Simulation summary

crystal & symmetry & expt. & theory & result \\
\hline
KAlF3 & Fm-3m & - & DFT (r2SCAN) & theoretical density 2.64 g/cm3; energy above the convex hull of competing phases 342 meV per atom; E_coh 4.41 eV per atom \\
monoclinic Rb₇Br₉ & P2/m & - & r2SCAN+rVV10 & theoretical density 3.38 g/cm3; energy above the convex hull of competing phases 18 meV per atom; E_coh 2.93 eV per atom \\
Heusler Mn2VAl & Fm-3m & - & DFT (PBEsol) & theoretical density 6.59 g/cm3; density of states at the Fermi level 0.72 per eV per atom \\
InI & Fm-3m & InI (Cmcm): cohesive energy 2.35 eV per atom; InI (phase not stated): density 5.32 g/cm³ (orthorhombic) & DFT (r2SCAN) & theoretical density 4.73 g/cm3; energy above the convex hull of competing phases 37 meV per atom; E_coh 2.33 eV per atom \\
orthorhombic MgNiGa₂ & Cmcm & - & DFT (r2SCAN) & theoretical density 6.06 g/cm3; energy above the convex hull of competing phases -2 meV per atom; E_coh 3.35 eV per atom; density of states at the Fermi level 0.33 per eV per atom \\
hexagonal DyIr₃B₂ & P6/mmm & - & DFT (PBE) & theoretical density 15.55 g/cm3; energy above the convex hull of competing phases -32 meV per atom; density of states at the Fermi level 0.30 per eV per atom \\
monoclinic Sr₂CoMoO₆ & C2/m & - & PBE+U & theoretical density 5.56 g/cm3 \\
rhombohedral Na₂Au₆Zn₁₁ & R3̄m & - & DFT (r2SCAN) & theoretical density 10.12 g/cm3; energy above the convex hull of competing phases 2 meV per atom; E_coh 2.26 eV per atom; density of states at the Fermi level 0.24 per eV per atom \\
monoclinic La₃SmAl₂ & P2₁/m & - & DFT (r2SCAN) & theoretical density 5.72 g/cm3; energy above the convex hull of competing phases 20 meV per atom; density of states at the Fermi level 0.74 per eV per atom \\
orthorhombic K₂SnBr₆ & Pnnm & K2SnBr6 (phase not stated): density 3.783 g/cm³ & r2SCAN+rVV10 & theoretical density 3.44 g/cm3; energy above the convex hull of competing phases 86 meV per atom; E_coh 2.85 eV per atom \\
trigonal LiVSe₂ & P3̄m1 & - & r2SCAN+rVV10 & theoretical density 4.90 g/cm3; energy above the convex hull of competing phases 0 meV per atom; E_coh 4.15 eV per atom; density of states at the Fermi level 0.18 per eV per atom \\
trigonal Ra₂SeBr₂ & P3̄m1 & - & r2SCAN+rVV10 & theoretical density 5.80 g/cm3; energy above the convex hull of competing phases 65 meV per atom; E_coh 4.14 eV per atom \\
NaMnGa2As & P4/nmm & - & DFT (r2SCAN) & theoretical density 4.91 g/cm3; energy above the convex hull of competing phases 63 meV per atom; E_coh 2.94 eV per atom; density of states at the Fermi level 0.30 per eV per atom \\
tetragonal LuAgAs₂ & P4/nmm & - & DFT (r2SCAN) & theoretical density 9.10 g/cm3; energy above the convex hull of competing phases 85 meV per atom; E_coh 4.00 eV per atom; density of states at the Fermi level 0.21 per eV per atom \\
orthorhombic Cr₂S₃ & Fddd & Cr2S3 (phase not stated): cohesive energy 4.05 eV per atom (heats of formation); Cr2S3 (rhombohedral, R-3): density 3.92 g/cm³ (theoretical density) & DFT (r2SCAN) & theoretical density 3.75 g/cm3; energy above the convex hull of competing phases 28 meV per atom; E_coh 4.18 eV per atom \\
chalcopyrite In₀.₅Al₀.₅As & - & - & r2SCAN+rVV10 & theoretical density 4.81 g/cm3; energy above the convex hull of competing phases 0 meV per atom; E_coh 3.61 eV per atom \\